Calculated properties

Task: estimate the PET-OMAD-S (machine-learned potential) result for a Zr_Ta⁰ center (site 2 of 2) in monoclinic HfZr₃Ta₂N₆ (Cm) (36-atom supercell, referenced to the pure elements).
Answer: E_form -1.2 eV

Task: estimate the DFT (r2SCAN) result for Al substituting for Pt in BaPt (P63/mmc) (25% Al).
Answer: lattice constant a 5.405 Å, unit-cell edge length c 5.085 Å, doped-site bond distance d_avg, averaged over the 2 nearest neighbours 2.421 Å and ΔV_atom/V_atom 5.671 %

Task: estimate the hybrid DFT (HSE06) result for a V_Rh⁰ center (site 2 of 2) in orthorhombic RuRh₃Al₄ (Pmmm) (32-site supercell).
Answer: mean density of states in a window of roughly ±0.4 eV centred on EF 0.146 states/eV per atom

Q: What does vdW-DF3-opt1 give for orthorhombic Ti₅Co₆Ni(001) surface (Immm) (slab thickness = 17.8 Å)?
A: The mean density of states in a window of roughly ±0.2 eV centred on EF is 0.831 states/eV per atom.

Task: estimate the hybrid DFT (HSE06) result for a Ta_Mo center in A15 Mo₃Ge (Pm3̄n) (1 of 24 replaced).
Answer: mean density of states in a window of roughly ±0.4 eV centred on EF 0.396 states/eV per atom

Task: estimate the DFT (LDA) result for tetragonal CaZn₂GaSi(100) surface (I4̄m2) (slab thickness = 4.0 Å).
Answer: work function φ 4.3 eV

Task: estimate the DFT (r2SCAN) result for monoclinic CaAuGa(100) surface (C2/m) (slab thickness = 7.7 Å).
Answer: work function φ 2.9 eV

Q: What does DFT (r2SCAN) give for tetragonal Ti₃MoGa₂(110) surface (P4/mmm) (slab thickness = 6.8 Å)?
A: The surface energy σ is 2.0 J m-2.

Task: estimate the DFT (r2SCAN) result for a Si_As center in cubic Cu₃AsS₄ (P4̄3m) (1 of 4 replaced).
Answer: mean density of states in a window of roughly ±0.4 eV centred on EF 0.399 states/eV per atom

Q: What does DFT-PBEsol give for hexagonal RuIr₃(0001) surface (P6₃/mmc) (slab thickness = 10.9 Å)?
A: The surface energy σ is 2.7 J m-2.

Q: What does rSCAN give for triclinic Bi₄Y₃InO₁₂ (P1) (remark: doubtful: it includes the strain energy of another functional's geometry)?
A: The mixing energy relative to BiInO₃ and BiYO₃ in the Pna21 structure is 3.479 meV/atom.

Task: estimate the N12 result for hexagonal MoPd₅(101̄0) surface (P6̄2m) (slab thickness = 4.1 Å).
Answer: calculated band-gap energy 0.0 eV

Task: estimate the DFT (LDA) result for trigonal HgBiAs(112̄0) surface (P3m1) (slab thickness = 8.2 Å).
Answer: EA 4.0 eV

Q: What does PBEsol+DMFT give for a Cu_Ni center (site 2 of 2) in tetragonal Pt₅Ni₃ (P4/mmm) (doped with 16.7% copper)?
A: The maximum long-time d-shell magnetic moment in the paramagnetic phase is 0.389 μB and the highest instantaneous on-site magnetic moment of the d electrons is 1.079 μB.

Task: estimate the DFT (r2SCAN) result for a Sr_Sb⁰ center in cubic SrAu₄Sb (F4̄3m) (24-site supercell).
Answer: mean density of states in a window of roughly ±0.4 eV centred on EF 0.224 states/eV per atom

Q: What does DFT-PBEsol give for the (010) surface of Mg6InGa5 (C2/m) (6.4 Å film)?
A: The work function φ is 3.9 eV.